Calculated properties

As1 Hf4 Mg4 Sb3 (Amm2) by DFT (PBEsol) => longitudinal sound speed in the polycrystalline material 4.052 km s⁻¹, S-wave velocity of the polycrystalline material 2.229 km s⁻¹, elastic-constant Debye temperature TD 264.7 K